Within RPBE, the Cl(i) defect in Fe [No. 229] (ferromagnetic, another low site, Cl next to 5 Fe, 1.47 Å from the nearest ideal Fe site) is found to have a minimum Cl-Fe distance of 1.99 Å.